Simulation summary

| Formula | Theory | Remark | Density [g/cm³] |
|---|---|---|---|
| amorphous Fe57B23Ta20 | r2SCAN | a learned potential made the glass | 10.2 |
| amorphous Si86Mg14 oxynitride with 20% N | r²SCAN+rVV10 | a learned potential made the glass | 2.57 |